DFT results

[transition-state theory on optB88-vdW//r2SCAN+rVV10] amorphous Si3N4 with 4.3 NH2 and 4.3 NH per nm², reaction N-H* + Ru(EtCp)2 → N-Ru(EtCp)* + EtCpH (Ru(EtCp)2 = bis(ethylcyclopentadienyl)ruthenium) at a full inhibitor layer of acetylacetone (enol) (bound by Hacac + NH2* → C5H7O2* + NH3; 3.4 per nm²), 1.16 nm² cell, gas at 10 Pa (remark: not checked against measurements; from a constrained structure, not a true saddle; its edge-sharing tetrahedra may be unusually reactive; one patch of a glass that a learned potential made; the final products' energy is unknown; the slab has a lower form; with estimated vibrations): log10 of the site-normalised net rate (s⁻¹) at 150 °C, parallel reactions not considered = -65.5, log10 of the site-normalised net rate (s⁻¹) at 250 °C, parallel reactions not considered = -53.2, log10 of the site-normalised net rate (s⁻¹) at 350 °C, parallel reactions not considered = -44.9
[optB88-vdW//rev-vdW-DF2] CH3N(CH2)CH2CH2N(CH3)CH3* → CH3N(CH3)CH2CH2NCH3* + CH2* on Ni/Si-terminated NiSi(111) (remark: the same calculation in rev-vdW-DF2 missed its lab check): forward activation barrier from the adsorbed reactant = 0.76 eV